Compound  Space group  System  observed  Method  Remark  Result
trigonal IrTeCl  P-3m1  -  -  r²SCAN+rVV10  -  theoretical Eg 1.37 eV
Mn4SnTe2  P4/nmm  -  -  r²SCAN+rVV10  -  crystallographic density Dx 5.48 g/cm³; formation energy ΔEcp relative to the most competing phases 69 meV per atom; cohesive energy per atom 3.47 eV atom⁻¹
triclinic CoNiO2F  P-1  -  -  r²SCAN+rVV10  -  atomic volume 9.5 Å^3/atom
TiGe2O6  C2  -  -  PBE  -  enthalpy of formation -2.06 eV atom⁻¹
tetragonal γ-AlLiO2  -  -  -  r2SCAN  -  ion-clamped dielectric constant (r²SCAN) 2.61
cubic BiTlCs2F6  Fm-3m  -  -  r2SCAN  -  shear modulus μ 10 GPa; Young's modulus of elasticity 27 GPa
orthorhombic FeCoK2O4  P222_1  -  -  r²SCAN+U  -  enthalpy of formation -1.61 eV atom⁻¹
tetragonal FeGeP2  I-42d  -  -  r2SCAN  -  crystallographic density Dx 4.11 g/cm³; formation energy ΔEcp relative to the most competing phases 251 meV per atom; cohesive energy per atom 3.90 eV atom⁻¹; N(EF) 0.14 per eV per atom
BaSrNCl  R-3m  -  -  r²SCAN+rVV10  -  crystallographic density Dx 4.58 g/cm³; formation energy ΔEcp relative to the most competing phases 9 meV per atom; cohesive energy per atom 4.27 eV atom⁻¹
hexagonal Bi2AgK5  P6_3/mmc  -  -  r2SCAN  -  magnetic moment 0.00 μB/atom
monoclinic Fe4DyBaO7  C2  -  -  r²SCAN+U  4f moments left out  magnetic moment 0.00 μB/atom
MnTi3N4  I4/mmm  -  -  r2SCAN  -  magnetic moment 0.00 μB/atom
Ba2AgAuSb2  P-6m2  -  -  PBE  -  crystallographic density Dx 7.11 g/cm³; formation energy ΔEcp relative to the most competing phases 0 meV per atom; cohesive energy per atom 3.33 eV atom⁻¹; N(EF) 0.023 per eV per atom
LuMgV2O6  P1  -  -  HSE06  -  theoretical Eg 2.01 eV
cubic GaNi3  Pm-3m  -  GaNi3 (Pm-3m): saturation moment per atom = 0.122 μB (doped with 1 at.% Fe; printed per Fe atom, magnetization)  r²SCAN+rVV10  -  largest atomic magnetic moment 0.37 μB; net magnetization 0.25 T; Fermi-level spin polarization magnitude 59 %; magnetic energy difference ΔE = E_other − EFM (lowest-energy other order) 29 meV per magnetic atom
cubic Ru2TaLi  Fm-3m  -  -  r2SCAN  -  magnetic moment 0.00 μB/atom
monoclinic PbNa2Cl6  P2_1/c  -  -  r²SCAN+rVV10  -  theoretical Eg (direct) 2.10 eV
cubic SnAlPt  F-43m  -  -  r2SCAN  -  atomic volume 19.5 Å^3/atom
stannite-type GaZn2CuSe4  -  -  -  r2SCAN  -  magnetic moment 0.00 μB/atom
rhombohedral SnLi7  R-3m  -  -  PBE  -  enthalpy of formation -0.21 eV atom⁻¹
tetragonal Al4ZnCo2Mo  I4/mmm  -  -  r2SCAN  -  crystallographic density Dx 6.19 g/cm³; cohesive energy per atom 4.26 eV atom⁻¹; N(EF) 0.05 per eV per atom
cubic MgNaF3  Pm-3m  -  -  r²SCAN0  -  theoretical Eg 9.80 eV
monoclinic Cr4FeCsSe8  C2/m  -  -  r2SCAN  the magnetic order is undecided  magnetic moment 0.00 μB/atom
hexagonal MnK3O3I  P6_3/m  -  -  r2SCAN  -  magnetic moment 0.00 μB/atom
monoclinic Sr3H2Br4  P2_1/m  non-spin-polarized  -  PBE  -  crystallographic density Dx 3.93 g/cm³; cohesive energy per atom 3.27 eV atom⁻¹
orthorhombic CrK3Se4  Fmm2  -  -  r2SCAN  -  crystallographic density Dx 3.25 g/cm³; formation energy ΔEcp relative to the most competing phases 110 meV per atom; cohesive energy per atom 3.03 eV atom⁻¹; N(EF) 0.61 per eV per atom
CaZr4S8  F-43m  -  -  PBE  -  crystallographic density Dx 3.44 g/cm³; formation energy ΔEcp relative to the most competing phases 80 meV per atom; cohesive energy per atom 5.56 eV atom⁻¹; N(EF) 0.57 per eV per atom
rhombohedral La2GeBr2  R-3m  -  -  r²SCAN+D4  -  magnetic moment 0.00 μB/atom
tetragonal MnCaSb2  P4/nmm  -  -  r2SCAN  -  magnetic moment 0.00 μB/atom
Na4Cu5O10  C2/m  -  -  r2SCAN  -  enthalpy of formation -1.01 eV atom⁻¹
MnZrF6  P63/mmc  -  -  r2SCAN  -  atomic volume 17.4 Å^3/atom
monoclinic RuMnBr5  C2  -  -  r²SCAN+U+rVV10  -  enthalpy of formation -0.71 eV atom⁻¹